compound, symmetry, system, method, remark, energy of formation [eV]
PtSSe, P21/m, "neutral S vacancy, 24-atom cell, from the pure elements", rev-vdW-DF2, doubtful: it includes the strain energy of another functional's geometry, 2.03
TaNb2CN2, P-6m2, "neutral Nb vacancy, under +1.5% of biaxial strain in the (0001) plane (on the ordered crystal's own axes), 24-atom cell, from the pure elements", PET-OMat-S (machine-learned potential), -, 4.88
Ni3In2S2, R-3m, "neutral Ni vacancy, 28-atom cell, from the pure elements", DFT-PBE, -, 0.70
cubic indium(III) arsenide, "F-43m, no. 216", "As(In) (q = 0) center, 32-atom cell, In-rich", DFT-PBE, -, 2.02
Li2AgIn, "F-43m, no. 216", "Ag(Li) (q = 0) center (next to 4 Ag and 4 Li), 32-atom cell, from the pure elements", PET-MAD-S 1.6 (machine-learned potential), -, 0.55
Li2RhPtGa4, "R-3m, no. 166", "C(i) (q = 0) center, 32-atom cell, from the pure elements", DFT-PBE, doubtful, 3.06
body-centered cubic vanadium metal, -, "H(i) (q = 0) center, 32-atom cell, from the pure elements", MACE-MPA-0 (machine-learned potential), -, -0.48
ordered Si2.5Ge1.5C, "Cm, no. 8", "V(Si) (q = 0) center (site 4 of 5), 30-atom cell, from the pure elements", DFT-r2SCAN, doubtful: a label or description may not fit the structure that was computed, 2.21
δ-molybdenum mononitride, "P6_3mc, no. 186", "V(Mo) (q = 0) center (site 2 of 2), 32-atom cell, N-rich", DFT (LDA), doubtful: it includes the strain energy of another functional's geometry, -0.31
Hf3SSe5, "P3m1, no. 156", "V(Hf) (q = 0) center (site 3 of 3), 63-atom cell, from the pure elements", DFT-PBE, doubtful: it includes the strain energy of another functional's geometry, 6.88
ordered Hf0.5Zr0.5Se2, "I-4m2, no. 119", "V(Se) (q = 0) center (next to 1 Hf and 2 Zr), 30-atom cell, from the pure elements", MACE-MPA-0 (machine-learned potential), -, 1.43
MgCdZnTe3, "P3m1, no. 156", "V(Cd) (q = 0) center, 24-atom cell, from the pure elements", DFT-PBE, -, 2.56